First-principles data

Ge (No. 227), ordered alloy with Sn on 1 of 8 Ge sites, P-43m Ge7Sn cell, zero net charge, [111] tensile loading, transverse and shear stresses relaxed by r2SCAN => smallest germanium–germanium separation at maximum stress between atoms that were neighbours at zero strain 2.51 Å, largest separation of initially neighboring germanium atoms at the highest stress reached 2.90 Å, d_min(Ge–Sn) at peak stress (neighbor pairs of the unstrained lattice) 2.66 Å, max. Ge-Sn interatomic distance at max. stress (zero-strain neighbor list) 2.90 Å